| Formula | Symmetry | Method | Result |
|---|---|---|---|
| inverse Heusler AlCuFe2 | - | DFT-r2SCAN | cell volume per atom 12.2 Å3/atom |
| KNi2O6Te | P312 | DFT-PBE | ΔHf -1.05 eV/atom |